DFT results

(10-10) surface of fluorinated wurtzite-type ZnO, 11.9 F atoms/nm², ligand transfer F* + SnCl2 → Cl* + SnFCl, which hands Cl to a top Zn atom (originally bonded to 4 F and 1 O), 1.34 nm² supercell by r2SCAN+rVV10 (remark: the surface is metastable, as it has a lower form) => d_Cl-Zn (new bond, product) 2.27 angstrom